{"compound": "Ti2NiAl3", "space_group": "#194", "system": "(10-10) slab, slab thickness = 4.4 Å", "method": "r²SCAN", "magnetic moment per atom [μB per atom]": 0.43}
{"compound": "TiAu4", "space_group": "#12", "system": "Li_Au, 1 of 24 replaced", "method": "r²SCAN", "energy of substitution [eV]": -0.67}